palladium germanide Pd3Ge4 (R-3m) | MACE-MPA-0 (machine-learned potential) | enthalpy of formation: -0.29 eV/atom
PbCd3SSe3 (Pmm2), neutral Se vacancy (next to 3 Cd and 1 Pb), 32-atom cell | DD-r²SCANH | theoretical widest gap in the density of states around EF: 2.042 eV | theoretical energy of the lowest unoccupied state relative to the highest occupied state: 2.042 eV
SrLaPSe (R3m), neutral Sr_i, 28-atom supercell, elemental reference states | PBEsol (remark: doubtful) | formation enthalpy: 2.53 eV
Ti2MoPd (Fm-3m) | MS0 | density of states within about 0.4 eV of the Fermi energy: 0.512 states/eV per atom
tolovkite (IrSbS) (P213) | r²SCAN | enthalpy of formation: -0.60 eV/atom
CrCo3 (P4/mmm), neutral Co vacancy (next to 8 Co and 4 Cr), 32-atom cell | r²SCAN | mean outward displacement of first-shell atoms from the defect site: -0.025 angstrom | max. displacement of host atoms: 0.043 angstrom
indium aluminum arsenide In5AlAs6 (C2), Zn_Al, substitution level 1/4 | PBEsol | theoretical energy of the lowest unoccupied state relative to the highest occupied state: 0.000 eV
magnesium mercury zinc telluride Mg2HgZnTe4 (P3m1), neutral V_Zn, periodic cell with 32 atoms | PBEsol (remark: doubtful) | total magnetic moment per cell: 0.259 μB | maximum spin magnetic moment on a single atom: 0.042 μB
titanium gallium nitride Ti3Ga2N (P4132), S_N, substitution level 1/4 | PBEsol | substitution energy E_sub: 0.76 eV
BiSb2GaTe6 (P1) | HSE06+D3(BJ) | theoretical widest gap in the density of states around EF: 0.671 eV | theoretical energy of the lowest unoccupied state relative to the highest occupied state: 0.671 eV
cesium lithium manganese telluride CsLiMnTe2 (I-4m2), Cr_Mn, substitution level 1/5 | HSE06 (remark: not the ground state) | theoretical energy of the lowest unoccupied state relative to the highest occupied state: 1.273 eV | total magnetic moment per cell: 24 μB | maximum spin magnetic moment on a single atom: 4.638 μB
Mg6SeSTe4 (Cm) | GW (G₀W₀@r²SCAN) | theoretical VBM–CBM gap: 3.65 eV
Li2YBiTe4 (P2/m), neutral Li-on-Te antisite (next to 2 Bi, 3 Li and 1 Y), 32-atom cell | r²SCAN | mean outward displacement of first-shell atoms from the defect site: 0.073 angstrom | max. displacement of host atoms: 0.902 angstrom
Sr-La-Ga compound SrLaGa2 (P21/m) | r²SCAN | V/N: 29.6 Å3/atom
Ga2TeS (P63mc) | r²SCAN+D3(BJ) | theoretical VBM–CBM gap: 1.10 eV
Y-Ni-Ga compound YNi2Ga (R-3m), (11-20) face, film thickness 12.3 Å | PBEsol | electron work function: 4.20 eV
indium telluride In3Te (P4/mmm) | HSE06 (remark: doubtful: it includes the strain energy of another functional's geometry) | enthalpy of formation: -0.10 eV/atom
Fe-Pd-Co-Pt compound FePd4Co2Pt2 (C2/m) | PBEsol | V/N: 13.6 Å3/atom
Na2MnGeO4 (Pc), Fe substituting for Mn, 1 in 4 | HSE06 | theoretical energy of the lowest unoccupied state relative to the highest occupied state: 1.814 eV | total magnetic moment per cell: 19 μB | maximum spin magnetic moment on a single atom: 4.252 μB
LaZnC (C2/m), Ga substituting for Zn, 1 in 8 | HSE06 | density of states within about 0.4 eV of the Fermi energy: 0.523 states/eV per atom
Ni-Ag-In compound Ni4AgIn (F-43m), Au_Ni, substitution level 1/16 | BEEF-vdW (remark: not the ground state; doubtful) | density of states within about 0.4 eV of the Fermi energy: 0.992 states/eV per atom
Hf-Zr-Ga-Bi compound Hf3Zr3GaBi2 (P-62m), (10-10) face, film thickness 19.7 Å | HSE06 (remark: doubtful: it includes the strain energy of another functional's geometry) | surface energy: 1.56 J m-2
YNiGe (Pnma), neutral B interstitial, 24-atom cell, from the pure elements | HSE06 (remark: doubtful: it includes the strain energy of another functional's geometry) | formation enthalpy: 1.09 eV
Mg-Sc compound Mg5Sc3 (I4/mmm), (100) face, film thickness 10.0 Å | MACE-MPA-0 (machine-learned potential) | surface energy: 0.92 J m-2
Ti-Ni-Ga compound Ti2Ni2Ga (P4/mbm) | MACE-MPA-0 (machine-learned potential) | incompressibility: 142 GPa
Si2C (I41/amd), Ge substituting for C, 1 in 10 | LDA+SOC | density of states within about 0.4 eV of the Fermi energy: 0.173 states/eV per atom
Ni8Cu2Au (C2/m) | EAM (force field) | V/N: 11.6 Å3/atom
VSiSb (P4/nmm), Zr_V, substitution level 1/8 | HSE06 | substitution energy E_sub: -0.04 eV
SnGeHf2Br12 (C2/m) | WC | theoretical VBM–CBM gap: 2.23 eV
ZrFeCoGa (F-43m), neutral Co-on-Zr antisite, 32-atom cell | PBEsol | mean outward displacement of first-shell atoms from the defect site: -0.122 angstrom | max. displacement of host atoms: 0.174 angstrom
V-Rh-Ga compound VRh2Ga (I4/mmm), Fe_Rh, substitution level 1/16 | PBEsol | density of states within about 0.4 eV of the Fermi energy: 0.876 states/eV per atom | total magnetic moment per cell: 0.000 μB | maximum spin magnetic moment on a single atom: 0.000 μB
Au-Cu-Sn compound Au2CuSn4 (C2/m), (110) face, film thickness 3.9 Å | HSE06 | theoretical VBM–CBM gap: 0.00 eV